Rb2YZn3F12 (R-3m) by r2SCAN -> Vzz at the Zn nucleus -3.90 ×10²¹ V/m², η of the EFG at Zn 0.37, absolute value of the nuclear quadrupole coupling constant of zinc 11.5 MHz, highest nuclear quadrupole resonance frequency of zinc 3.36 MHz
rubidium yttrium neptunium selenide Rb3Y2NpSe6 (C2/m) by r²SCAN+rVV10 -> Vzz at the Y nucleus 1.26 ×10²¹ V/m², η of the EFG at Y 0.09